Calculated properties

monoclinic Rh2SnSb (P2_1/m)
functional: r2SCAN
real part ε1 of the complex permittivity for 633 nm light: 5.0
imaginary relative permittivity (2nk) at 633 nm: 23

triclinic C30H38N6O2 (P-1)
functional: r2SCAN+rVV10
n-type DOS effective mass: 3.7 mₑ
effective density of states at the conduction band edge at 300 K: 1.8e+20 cm^-3
energy difference between the first and second conduction bands: 1.32 eV
mh*: 2.6 mₑ
m*_DOS,h: 5.7 mₑ
Nv at 300 K: 3.4e+20 cm^-3

tetragonal Pt7SnP2 (I4/mmm)
functional: r2SCAN
ωp: 3.33 eV
Fermi velocity vF (rms): 5.62 ×10⁵ m/s
λ × ρ0: 27.3 ×10⁻¹⁶ Ω m²
minimum plasma frequency: 3.15 eV
ωp,max: 3.42 eV
electrical resistivity times electron mean free path (ρ·λ) for transport along the best axis: 26.6 ×10⁻¹⁶ Ω m²

rhombohedral Sc2Fe9Al8 (R-3m)
functional: r2SCAN
average Bader volume per Sc atom: 11.4 Å3
average Bader volume per Fe atom: 18.0 Å3
average Bader volume per Al atom: 10.2 Å3